Computed values

compound; symmetry; case; method; (11-20) out-of-plane strain [%]
Al2AsP; P3m1, #156; (11-20) biaxial strain, ε = -2.4%; DFT (PBEsol); 1.893
GaAlBAs3; P3m1; +3% biaxial strain in the (11-20) plane; DFT (PBEsol); -1.523